formula & space group & system & theory & density of states within about 0.4 eV of the Fermi level [states/eV per atom] \\
\hline
BaAuAl2Ge & I4mm & - & TM & 0.329 \\
monoclinic MoNbS$_{2}$Se$_{2}$ & Pm & arsenic atom occupying a selenium lattice site ($\mathrm{As_{Se}}$) (site 4 of 4), site fraction 1/8 & rev-vdW-DF2 & 0.419 \\
Hf4FeNiAs2 & Pm & - & DFT-LDA & 0.721 \\
Y3AlC3 & Pmma & O substituting for C (next to 1 Al), 1 in 12 & r2SCAN meta-GGA & 0.292 \\
trigonal Pt$_{6}$Ca$_{2}$Si$_{3}$ & P31m & neutral vacancy on the platinum sublattice ($\mathrm{V_{Pt}}$) (10-fold site), calculated in a cell of 33 atoms & r2SCAN meta-GGA & 0.371 \\
tetragonal ordered YPt$_{2}$In$_{0.5}$Ga$_{1.5}$ & P-4m2 & neutral indium-on-platinum antisite defect ($\mathrm{In_{Pt}}$) (site 2 of 3), calculated in a cell of 30 atoms & r2SCAN meta-GGA & 0.499 \\
rhombohedral Al$_{2}$ZnPdSc$_{4}$ & R-3m & neutral zinc-on-scandium antisite defect ($\mathrm{Zn_{Sc}}$) (next to 4 Al, 1 Pd and 3 Zn), calculated in a cell of 32 atoms & r2SCAN meta-GGA & 0.591 \\
tetragonal Al$_{8}$Pt & I4/mmm & neutral vacancy on the aluminum sublattice ($\mathrm{V_{Al}}$) (next to 11 Al and 1 Pt), calculated in a cell of 27 atoms & r2SCAN meta-GGA & 0.385 \\